formula & case & functional & remark & C-H distance in the transition state (breaking bond) [Å] & magnitude of the transition state's imaginary frequency (rigid slab) [cm-1] & net Bader charge on the adsorbate in the transition state [e] & zero-point correction to the forward barrier [eV] \\
\hline
the reaction Ir(EtCp)(chd)* → Ir(cyclo[CH2CHCHCHCHCH])(EtCp)* + H* on Ir(111) precovered with 5.6 NH per nm² & 1.61 nm² cell, chd: 1,3-cyclohexadiene & rev-vdW-DF2 & counts from the reactant's rearranged layer; the search may have missed a lower arrangement of the layer & 1.99 & 263 & 0.34 & -0.13 \\